Simulation summary

- HfMoS3Te (P3m1), at 1 GPa: r2SCAN+D3(BJ) (remark: without LO-TO splitting) maximum zone-center phonon frequency (no LO-TO splitting) 439 cm-1
- AgInZrSe3 (P2_1/m): hybrid DFT (HSE06) calculated minimum vertical band gap 1.079 eV
- TaTiCo4Al4 (Cmmm): HISS calculated energy gap 0.0 eV
- NbVIr2 (P4/mmm): hybrid DFT (HSE06) calculated energy gap 0.0 eV
- Cd4Zn2Se5Te (P3m1), at 2 GPa: DFT (r2SCAN) volumetric change -3.527 %
- CsNCO (R3m): WC electron effective mass m* 0.52 m_e
- InScMo2O8 (P-3m1): hybrid DFT (HSE06) calculated minimum vertical band gap 3.780 eV
- CdZn2SSe2 (Cm), +3% uniaxial strain along [100], other dimensions held: DFT-PBEsol E_strain 6.893 meV atom⁻¹, uniaxial stress (tension positive) 3.156 GPa
- PdPtTe2 (C2/m): SOGGA mean density of states in a window of roughly ±0.4 eV centred on EF 0.511 states/eV per atom, highest zone-center phonon frequency of the computed cell 177.0 cm-1
- Rb2PN5 (Fmmm): DFT-PBEsol bulk modulus B 19 GPa
- RuCu8 (I4/mmm): DFT (r2SCAN) (remark: without LO-TO splitting) maximum zone-center phonon frequency (no LO-TO splitting) 235 cm-1
- ZnSiPSb (Cc), -0.75% biaxial strain in the (001) plane: PBEsol+D3(BJ) V/N 22 Å³ per atom